C1 Hf1 Sn1 Ti1 (space group P6₃mc) | DFT-r2SCAN | E_form: -0.8 eV per atom
Al1 Ba2 Se5 Y1 (space group P-1) | r²SCAN+rVV10 | E_form: -2.0 eV per atom
Fe1 Pd6 Ta1 (space group P4/mmm) | DFT-r2SCAN | E_form: -0.3 eV per atom
C₁₃H₁₀Br₂FNO (space group P-1) | r²SCAN+rVV10 | E_form: -0.2 eV per atom
Sr2Co4GaSi3 (space group P4mm) | DFT-r2SCAN | E_form: -0.4 eV per atom
Ag4 Ga2 Mg1 Sr1 (space group R-3m) | DFT-r2SCAN | E_form: -0.2 eV per atom
copper(II) aluminate (CuAl₂O₄) (space group Cm) | r²SCAN+U | E_form: -2.6 eV per atom; vs lab value: CuAl2O4 (Fd-3m): formation enthalpy = -1823 kJ/mol (298 K)
Ag1 Al2 La5 (space group I4/mcm) | DFT-r2SCAN | E_form: -0.2 eV per atom
Ti2NbFe3 (space group P4/mmm) | DFT-r2SCAN | E_form: -0.1 eV per atom
Cr1 Ni2 Se3 (space group P2₁/m) | r²SCAN+rVV10 | E_form: -0.4 eV per atom
Ag1 Lu1 Sn1 (space group P-62m) | DFT-r2SCAN | E_form: -0.5 eV per atom
CaAuGaAl (space group Amm2) | DFT-r2SCAN | E_form: -0.6 eV per atom
HfMnGe (space group P-62m) | DFT-r2SCAN | E_form: -0.6 eV per atom
Al2 Ba2 S5 (space group C2/c) | r²SCAN+rVV10 | E_form: -1.9 eV per atom
Ni2 Sn1 Y2 (space group Immm) | DFT-r2SCAN | E_form: -0.6 eV per atom
Ca1 Mn2 O6 Sr1 (space group I-42m) | r²SCAN+U | E_form: -2.5 eV per atom
Rb4LiCu3F12 (space group I4/mmm) | DFT-r2SCAN | E_form: -2.5 eV per atom
Pd3 Y1 Zn2 (space group P6/mmm) | DFT-r2SCAN | E_form: -0.7 eV per atom
Ac2 O6 Pu1 (space group Pnnm) | DFT-r2SCAN | E_form: -3.3 eV per atom
SrCu2In5 (space group Immm) | DFT-r2SCAN | E_form: -0.3 eV per atom
Co1 F8 H2 Na2 (space group C2/m) | r²SCAN+U | E_form: -2.2 eV per atom
C2 S1 Se1 Ti4 (space group P-6m2) | DFT-r2SCAN | E_form: -1.3 eV per atom
Ti6Rh7Al16 (space group Fm-3m) | DFT-r2SCAN | E_form: -0.8 eV per atom
Lu5 Tl3 (space group P6₃/mcm) | DFT-r2SCAN | E_form: -0.4 eV per atom
barium hydride nitride (Ba₂NH) (space group R-3m) | DFT-r2SCAN | E_form: -0.7 eV per atom
Ca4Cd3In (space group I4/mmm) | DFT-r2SCAN | E_form: -0.4 eV per atom
Co3MnSe4 (space group P-43m) | DFT-r2SCAN | E_form: -0.4 eV per atom
Ni2 Pd1 Zn4 (space group I4/mmm) | DFT-r2SCAN | E_form: -0.3 eV per atom
TiMoP2 (space group P-3m1) | DFT-r2SCAN | E_form: -0.9 eV per atom
Nb5 Sb2 Zn1 (space group I4/mcm) | DFT-r2SCAN | E_form: -0.3 eV per atom
Ca2 Pt3 Zn1 (space group R-3m) | DFT-r2SCAN | E_form: -1.0 eV per atom
Ca3P2 (space group Ia-3) | r²SCAN+rVV10 | E_form: -1.3 eV per atom; vs lab value: Ca3P2 (phase not stated): formation enthalpy = -506.5 kJ/mol (298 K, relative to white phosphorus)